Simulation summary

When Ga4GeTe7 in P-3m1, trigonal (in the Sc4GeTe7 lattice) is calculated with rev-vdW-DF2, the density of states within about 0.4 eV of the Fermi energy is 0.477 states/eV per atom.
We ran GGA-PBEsol on HfZr2NbO8 in Pmm2, orthorhombic (under uniaxial strain of -3% in the [100] direction) (remark: doubtful) and found that its density of states within about 0.4 eV of the Fermi energy is 0.262 states/eV per atom.
We ran revPBE on Mg2Mn3AlSe8 in R-3m, rhombohedral and found that its density of states within about 0.4 eV of the Fermi energy is 0.368 states/eV per atom, its spin polarization near the Fermi level is 66.76 % and its largest local spin magnetic moment μ_spin is 3.678 Bohr magnetons.
We ran GGA-PBE on CrTiCN in Pmmm, orthorhombic ([010], [001] shear strain component = +4.5%) and found that its density of states within about 0.4 eV of the Fermi energy is 0.214 states/eV per atom, its largest local spin magnetic moment μ_spin is 2.242 Bohr magnetons, its energy relative to the unstrained structure is 10.82 meV per atom and its shear stress is 8.159 GPa.
When delta3-MoN is calculated with revTPSS (remark: doubtful: the average over energy may be far from the value at the Fermi level itself, and can even change the other way), the density of states within about 0.4 eV of the Fermi energy is 0.401 states/eV per atom.
We ran GGA-PBE on Co5Ni3Si2Ge2 in Pmm2, orthorhombic and found that its density of states within about 0.4 eV of the Fermi energy is 0.864 states/eV per atom, its spin polarization near the Fermi level is -9.90 % and its largest local spin magnetic moment μ_spin is 0.309 Bohr magnetons.
When SiGeC4As8 in P-43m, cubic is calculated with PBEsol+D3(BJ), the density of states within about 0.4 eV of the Fermi energy is 0.821 states/eV per atom.
When HfV3O8 in Pm, monoclinic is calculated with LDA, the density of states within about 0.4 eV of the Fermi energy is 0.405 states/eV per atom, the spin polarization near the Fermi level is 66.10 % and the largest local spin magnetic moment μ_spin is 0.763 Bohr magnetons.
We ran revPBE on Sn4Ge3Si5 in Cm and found that its density of states within about 0.4 eV of the Fermi energy is 0.060 states/eV per atom.
When SnSi5C4Ge2 in P3m1, trigonal is calculated with GFN1-xTB (tight binding), the density of states within about 0.4 eV of the Fermi energy is 0.090 states/eV per atom, the Hill-averaged shear modulus G_H is 57.85 GPa, the aggregate Young's modulus Y (VRH) is 150.5 GPa, the second-order elastic constant C11 is 210.5 GPa, the second-order elastic constant C12 is 68.44 GPa and the second-order elastic constant C13 is 79.55 GPa.
When TaSiC2 in Pm (-1.5% uniaxial strain along [001]) is calculated with r²SCAN, the density of states within about 0.4 eV of the Fermi energy is 0.313 states/eV per atom, the energy relative to the unstrained structure is 1.990 meV per atom and the axial stress under uniaxial loading (tensile positive) is -3.502 GPa.
When ZrWMo4N6 in P3m1, trigonal is calculated with LDA, the density of states within about 0.4 eV of the Fermi energy is 0.424 states/eV per atom.